Simulation summary

| compound | space group | case | method | remark | work function φ [eV] |
|---|---|---|---|---|---|
| Sc4ZrZn(110) surface | P4/mmm | 4.5 Å thick film | vdW-DF-C09 | - | 2.6 |
| VIrAl2 | Fm-3m | (110) surface, 4.3 Å film | PBEsol+SOC | - | 4.5 |
| ScZrIn(10-10) surface | P63/mmc | 4.3 Å thick film | GGA-PBEsol | - | 3.5 |
| PtAuAg2(010) surface | C2/m | 7.1 Å thick film | GGA-PBEsol | - | 4.7 |
| Hf3Zr2CN4(110) surface | I4mm | 6.8 Å thick film | HSE | - | 2.3 |
| TaRh2Al | P4/mmm | (110) surface, 8.1 Å film | HSE03 | - | 4.6 |
| IrCo(10-11) surface | R-3m | 4.5 Å thick film | HSE12 | doubtful: the cells may be in different spin or electronic states, so their differences needn't come from the stated change | 4.9 |
| Zr2Ni4GaSb(10-10) surface | P-3m1 | 7.1 Å thick film | HSE | - | 3.7 |
| Ag2AuIn | P3m1 | (11-20) surface, 4.5 Å film | WC | - | 4.4 |
| Ag2CuIn4(100) surface | C2/m | 11.9 Å thick film | HSE | doubtful | 3.8 |
| HfCuGe2 | P4/nmm | (100) surface, 3.8 Å film | HISS+SOC | - | 4.6 |
| Mo2P3As | Cm | (010) surface, 7.9 Å film | r²SCAN | - | 4.3 |
| V2Ga | - | (110) film, thickness ~11 Å, Ge replacing the outermost Ga atoms | r²SCAN | doubtful | 4.4 |
| Zr3Ti3GeSi2(10-10) surface | P-62m | 18.2 Å thick film | GGA-PBEsol | - | 3.7 |
| Ag2Cr2SiS6(010) surface | C2/m | 5.1 Å thick film | WC | not the ground state | 4.8 |
| CrIr(101) surface | P4/mmm | 8.6 Å thick film | r²SCAN | doubtful: the cells may be in different spin or electronic states, so their differences needn't come from the stated change | 5.1 |